Calculated properties

I4/mmm TiAl3(001) on P43212 ZnP2(001)
functional: r2SCAN+rVV10 with HSE06 band edges
remark: this method failed a lab check: a barrier's change between two metals on one substrate
n-type Schottky barrier: 0.88 eV
p-type Schottky barrier: 1.25 eV

Tl(0001) on SiO2(0001) (quartz structure)
functional: r2SCAN+rVV10 with HSE06 band edges
n-type Schottky barrier: 1.56 eV

LaScO3(001)/TiAl(101) interface
functional: r2SCAN+rVV10 with HSE06 band edges
n-type Schottky barrier: 1.53 eV

a-Y0.9Al0.1O1.5 on top of 4H-SiC
functional: r2SCAN with hybrid band edges
remark: a learned potential made the glass; this method failed a lab check: barrier for electrons
electron injection barrier: 0.306 eV

P6/mmm ZrB2(10-11) on Pa-3 ZnSe2(110)
functional: r2SCAN+rVV10 with HSE06 band edges
remark: this method failed a lab check: a barrier's change between two metals on one substrate
n-type Schottky barrier: 1.12 eV
p-type Schottky barrier: 0.53 eV

Y in place of Co at the interface of CoSi2(001) on Si(001), with half a plane of Co, 1.69×10¹⁴ per cm²
functional: DFT-r2SCAN
remark: another sort of site lies lower; a lone dopant may differ; an idealized interface; this method failed its lab check
n-type SBH: 0.07 eV
p-type Schottky barrier height: 0.71 eV

rhombohedral Ni3Se2(10-11)/cubic InAs(110) interface
functional: r2SCAN+rVV10 with HSE06 band edges
remark: this method failed a lab check: a barrier's change between two metals on one substrate
n-type Schottky barrier: -0.34 eV
p-type Schottky barrier: 0.63 eV

Os(10-10)/single-layer SnSe
functional: r2SCAN+rVV10 with HSE06 band edges
remark: the sheet didn't stay whole; this method failed a lab check: a barrier's change between two contacts, against spectra
n-type Schottky barrier: 0.639 eV
p-type Schottky barrier: 0.906 eV

SrHfO3(001)/Cu(001) interface
functional: r2SCAN+rVV10 with HSE06 band edges
n-type Schottky barrier: 1.88 eV

P42/mnm MoO2(100) on P4/ncc Sr3SiO5(110)
functional: r2SCAN+rVV10 with HSE06 band edges
remark: this method failed a lab check: a barrier's change between two metals on one substrate
n-type Schottky barrier: 3.25 eV
p-type Schottky barrier: 2.36 eV

cubic LuMg(110)/trigonal Te(10-10) interface
functional: r2SCAN+rVV10 with HSE06 band edges
remark: this method failed a lab check: a barrier's change between two metals on one substrate
n-type Schottky barrier: 0.44 eV
p-type Schottky barrier: -0.03 eV

tetragonal Nb3B2(110)/trigonal AlPO4(0001) interface
functional: r2SCAN+rVV10 with HSE06 band edges
remark: this method failed a lab check: a barrier's change between two metals on one substrate
n-type Schottky barrier: 2.42 eV
p-type Schottky barrier: 5.42 eV

NbPtSi on ZnO(000-1)
functional: r2SCAN with HSE06 band edges
remark: this method failed its lab check
n-type Schottky barrier: 0.22 eV
p-type Schottky barrier: 2.28 eV

Pnma SrNbO3(100) on R-3m AgScO2(0001)
functional: r2SCAN+rVV10 with HSE06 band edges
remark: this method failed a lab check: a barrier's change between two metals on one substrate
n-type Schottky barrier: 2.42 eV
p-type Schottky barrier: 1.10 eV

amorphous Hf0.5Mg0.5O0.91N0.39 on InGaAs2
functional: r2SCAN with hybrid band edges
remark: a learned potential made the glass; this method failed its lab check
electron injection barrier: 2.397 eV
hole injection barrier: 1.441 eV

cubic LaMg2(111)/monoclinic V2O5(001) interface
functional: r2SCAN+rVV10 with HSE06 band edges
remark: this method failed a lab check: a barrier's change between two metals on one substrate
n-type Schottky barrier: 0.24 eV
p-type Schottky barrier: 2.59 eV

NbS2/single-layer MoTe2
functional: r2SCAN+rVV10 with HSE06 band edges
remark: this method failed a lab check: a barrier's change between two contacts, against spectra
n-type Schottky barrier: 1.398 eV
p-type Schottky barrier: -0.023 eV

NbB contact to H-terminated diamond(110)
functional: r2SCAN with HSE06 band edges
remark: this method failed its lab check
n-type Schottky barrier: 3.78 eV
p-type Schottky barrier: 1.51 eV

tetragonal TaTe4(100)/cubic RbCl(100) interface
functional: r2SCAN+rVV10 with HSE06 band edges
remark: this method failed a lab check: a barrier's change between two metals on one substrate
n-type Schottky barrier: 3.94 eV
p-type Schottky barrier: 2.36 eV

Sc(0001)/single-layer GaS
functional: r2SCAN+rVV10 with HSE06 band edges
remark: the sheet didn't stay whole; this method failed a lab check: a barrier's change between two contacts, against spectra
n-type Schottky barrier: 1.464 eV
p-type Schottky barrier: 1.81 eV

TiTe contact to AlN(0001)
functional: r2SCAN with HSE06 band edges
remark: this method failed its lab check
n-type Schottky barrier: 1.60 eV
p-type Schottky barrier: 4.01 eV

Ni3Al contact to Si(001)
functional: r2SCAN with HSE06 band edges
remark: this method failed its lab check
n-type Schottky barrier: 0.48 eV
p-type Schottky barrier: 0.64 eV

Zr in place of Pt at the interface of PtSi(001) on Si(001), 0.84×10¹⁴ per cm²
functional: DFT-HSE06
remark: an idealized interface; the same calculation in r2SCAN failed its lab check
n-type SBH: 0.86 eV
p-type Schottky barrier height: 0.29 eV

orthorhombic BaPd(111)/orthorhombic SrNb6O16(010) interface
functional: r2SCAN+rVV10 with HSE06 band edges
remark: this method failed a lab check: a barrier's change between two metals on one substrate
n-type Schottky barrier: 0.01 eV
p-type Schottky barrier: 3.13 eV

Pm-3m TmIn3(100) on P42/mnm MgF2(100)
functional: r2SCAN+rVV10 with HSE06 band edges
remark: this method failed a lab check: a barrier's change between two metals on one substrate; 4f levels left out
n-type Schottky barrier: 1.74 eV
p-type Schottky barrier: 7.90 eV

cubic CuAu3(110)/tetragonal Si3Ge(112) [diamond structure (110)] interface
functional: r2SCAN+rVV10 with HSE06 band edges
remark: this method failed a lab check: a barrier's change between two metals on one substrate
n-type Schottky barrier: 0.62 eV
p-type Schottky barrier: 0.21 eV

hexagonal Ru(0001)/InSe(0001) (P-6m2) interface
functional: r2SCAN+rVV10 with HSE06 band edges
remark: this method failed a lab check: a barrier's change between two metals on one substrate
n-type Schottky barrier: 0.00 eV
p-type Schottky barrier: 1.10 eV

4H-structured SiC(10−10)/Cd(0001) interface
functional: r2SCAN+rVV10 with HSE06 band edges
n-type Schottky barrier: 1.77 eV

hexagonal TaB2(10-12)/tetragonal BaHBr(001) interface
functional: r2SCAN+rVV10 with HSE06 band edges
remark: this method failed a lab check: a barrier's change between two metals on one substrate
n-type Schottky barrier: 1.59 eV
p-type Schottky barrier: 2.49 eV

TiRu contact to α-Ga2O3(0001)
functional: r2SCAN with HSE06 band edges
remark: this method failed its lab check
n-type Schottky barrier: 0.18 eV
p-type Schottky barrier: 4.45 eV

Hf5Si3 on GaAs(001)
functional: r2SCAN with HSE06 band edges
remark: this method failed its lab check
n-type Schottky barrier: 0.63 eV
p-type Schottky barrier: 0.60 eV

Pt3Sn contact to 6H-SiC(0001)
functional: r2SCAN with HSE06 band edges
remark: this method failed its lab check
n-type Schottky barrier: 1.52 eV
p-type Schottky barrier: 1.39 eV